Computed values

According to DFT (r2SCAN), the Mg₂Pd₄Ga₃(203̄) surface in No. 12 (top layer Ga, then Pd) has a γ_surf of 0.95 J m⁻².
According to DFT (r2SCAN), the (211) surface of CoP3 in Im-3 (ending in P over 2 Co) has a work function Φ of 4.67 eV.
According to r²SCAN with HSE06 band edges, interstitial Mg (Mgᵢ) in MgNH in No. 175 (in equilibrium with the phases into which the crystal would decompose) has a defect formation energy at the valence band maximum (q = +2) of -2.27 eV, a defect formation energy at the valence band maximum (q = +1) of -0.24 eV, a defect formation energy at the valence band maximum (q = 0) of 2.20 eV and a defect formation energy at the valence band maximum (q = -1) of 5.95 eV.
According to DFT (r2SCAN), Cu in dilute solid solution in Ce₃In in No. 221 (remark: it replaces Ce) has an enthalpy of dissolution per solute atom at saturation of 0.94 eV and a solute-induced volume change of -23.3 Å³ per solute atom.